Calculated properties

Calculations on the (1 0 0) facet of ordered CdS0.25Se0.5Te0.25 (space group I-42m) (12.2 Å thick) with HISS (remark: doubtful: it includes the strain energy of another functional's geometry) yield a surface energy of 0.75 J/m².
Calculations on the (1 1 0) facet of L21 ScPt2In (9.2 Å thick) with vdW-DF3-opt1 yield a density of states within about 0.2 eV of the Fermi level of 0.424 states/eV per atom.
With PET-OMAD-S (machine-learned potential), we obtain for Cu4Zr2TeS5 (space group Cm) an elastic Debye temperature of 263.0 K.
Calculations on a (010) thin film of TiMo3 (approximately 9 Å thick, {110} in cubic notation, with tantalum replacing the outermost titanium) with HSE12s+SOC yield a density of states within about 0.2 eV of the Fermi level of 0.602 states/eV per atom.
With DFT-r2SCAN, we obtain for MnFe4Pt2Ni3 (space group P4mm) a density of states within about 0.4 eV of the Fermi level of 0.666 states/eV per atom, a spin polarisation near the Fermi level of -57.67 % and a largest spin moment on one atom of 3.715 μB.
With optPBE-vdW, we obtain for SrCaHfBiO6 (space group Cm) (remark: doubtful: it includes the strain energy of another functional's geometry) a formation energy of -2.79 eV per atom.
Calculations on the (1 1 0) facet of Zn2SnO4 (space group Cmmm) (4.8 Å thick) with G0W0+BSE yield a binding energy of the lowest direct exciton of 1.285 eV and an energy of the lowest bright exciton of 3.534 eV.
Calculations on In2Al4As3Sb3 (space group Cm) with DFT-PBEsol yield a bulk modulus of 57 GPa.
With DFT-HSE06, we obtain for FrYO2 (space group P63/mmc) a volume of 19.1 Å³ per atom.
Calculations on Sr3Si2As4 (space group C2/c) with mBEEF (remark: doubtful: it includes the strain energy of another functional's geometry) yield a formation energy of -0.95 eV per atom.
Calculations on the (11-20) facet of BaMgZn2Ga2 (space group P-3m1) (4.4 Å thick) with DFT-r2SCAN yield a work function of 3.72 eV.
Calculations on the (1 0 1) facet of Co2TlSe2 (space group I4/mmm) (3.6 Å thick) with DFT-PBEsol yield a density of states within about 0.2 eV of the Fermi level of 0.917 states/eV per atom.
Calculations on Ti2Ag3 (space group P4/nmm) with rMS-RPBEl yield a magnetic moment of 0.13 μB per atom.
Calculations on Y2Ir3Zn (space group R-3m) with DFT (LDA) yield a density of states within about 0.4 eV of the Fermi level of 0.727 states/eV per atom.
With DFT-HSE06, we obtain for the (0 1 0) facet of YZrSe3 (space group P21/m) (5.7 Å thick) a density of states within about 0.2 eV of the Fermi level of 0.313 states/eV per atom.
Calculations on SrY2Te4 (space group Cmcm) with CAM-B3LYP yield a calculated widest gap near the Fermi level of 4.300 eV and a calculated gap between filled and empty levels of 4.300 eV.
With optB88-vdW, we obtain for the (1 1 0) facet of ZrAuIn (space group F-43m) (6.8 Å thick) (remark: doubtful: it includes the strain energy of another functional's geometry) a surface energy of 1.74 J/m².
With DFT-PBEsol, we obtain for BaRhIrSn2 (space group I-4m2) (remark: without LO-TO splitting) a highest zone-center phonon of 217 cm⁻¹.
Calculations on a neutral vacancy on the vanadium sublattice (13-fold site) in V3Pd2 (space group I4/mmm) (supercell size: 25 atoms, chemical potential limit: V-rich) with SevenNet-0 (machine-learned potential) yield a formation energy of 1.69 eV.
With DFT-r2SCAN, we obtain for the (110) surface of Sn5SSe4 (space group C2/m) (7.9 Å film) a mean distance to the nearest neighbour of 2.705 Å, a distance between the film's outermost nuclei of 6.965 Å and a shortest distance between two atoms of 2.647 Å.
Calculations on a (001) thin film of Ir6NiGa5 (thickness ≈ 13 Å, indexed as {110} in the underlying cubic cell) with PBEsol+DMFT yield a largest lasting moment of a d shell in the paramagnet of 0.332 μB, a largest instantaneous moment of a d shell of 1.077 μB and a mass enhancement of the quasiparticles of 1.255.
With vdW-DF2, we obtain for a neutral Mg-on-Sr antisite (next to 7 Zn) in Sr4MgZn3 (space group Pmm2) (32-atom cell, from the pure elements) (remark: doubtful: it includes the strain energy of another functional's geometry) a formation energy of 0.68 eV.
Calculations on the (11-20) facet of RbLi2AcBi2 (space group P-3m1) (4.9 Å thick) with DFT-r2SCAN yield a calculated smallest direct gap of 1.052 eV.
With DFT-HSE06, we obtain for Sr3Al2Si2 (space group C2/m) a density of states within about 0.4 eV of the Fermi level of 0.244 states/eV per atom.